Crystal  Functional  Remark  Result
Na(110) on YF3(010) (β-YF3 structure)  r²SCAN+rVV10  this method failed a lab check: a work of adhesion's change between two substrates  work of separation 0.340 J/m²; work of adhesion (at most twice the metal's surface energy) 0.344 J/m²; contact angle 71.9 degrees
CuAlS₂(101) (I-42d) on MgF₂(110) (P4₂/mnm)  r²SCAN+rVV10 with HSE06 band edges  -  valence offset (film less substrate) 5.60 eV; conduction offset (film less substrate) -0.897 eV
Al(111) coating on MgF₂(100)  r²SCAN+rVV10 with HSE06 band edges  -  electron barrier 2.06 eV
Ni₃Se₂(10-11) (R32) grown on PdS(001) (P4₂/m)  r²SCAN+rVV10  this method failed a lab check: work of separation  work of separation 1.12 J/m²
PrH₂(111) (Fm-3m) grown on MgBr₂(0001) (P-3m1)  r²SCAN+rVV10  this method failed a lab check: work of separation  work of separation 0.354 J/m²
TaP(001) (I4₁md)/LaCuO₂(11-20) (R-3m) interface  r²SCAN+rVV10 with HSE06 band edges  this method failed a lab check: a barrier's change between two metals on one substrate  electron barrier 0.767 eV; hole barrier 3.05 eV
a-SiO₂/(Dy,Mg)Ox/a-HfO₂ (Dy:Mg = 75:25 in the interlayer)  DFT-r2SCAN  a learned potential made the glass  threshold shift -0.361 V; added thickness 2.31 Å; energy per cation from its crystalline oxide 0.000 eV
BaAg₂(011) (Imma)/NiPS₃(001) (C2/m) interface  r²SCAN+rVV10 with HSE06 band edges  this method failed a lab check: a barrier's change between two metals on one substrate  electron barrier 0.975 eV; hole barrier 2.02 eV